| compound | symmetry | functional | lowest optical-branch frequency at the BZ center (negative for an imaginary mode) [cm-1] |
|---|---|---|---|
| CsK2Ag3C6 | C2/m | MACE-MPA-0 (machine-learned potential) | 14.42 |
| cubic AsLiNi | #216 | GGA-PBEsol | 220.6 |